First-principles data

Bi2Pb12Se15 (space group #63) was studied in r²SCAN+rVV10, where its formation energy equals -0.62 eV/atom.
Within r2SCAN, CsRbAgIn3Te6 (space group C2/c) is found to have a formation energy of -0.74 eV/atom.
Within r²SCAN+rVV10, Al2LaN3 (space group #36) is found to have a formation energy of -1.61 eV/atom.
TaAu3Te4 (space group #215) was studied in r²SCAN+rVV10, where its formation energy equals -0.19 eV/atom.
Within r2SCAN, Au5Gd3O12 (space group #2) is found to have a formation energy of -1.57 eV/atom.
Within PBEsol, NbTi2CN2 (space group #186) is found to have a formation energy of -1.45 eV/atom.
Si15As11 (space group P2/m) was studied in r2SCAN, where its formation energy equals -0.08 eV/atom.
Within r²SCAN+U, NiMgB8O14 (space group #38) is found to have a formation energy of -2.58 eV/atom.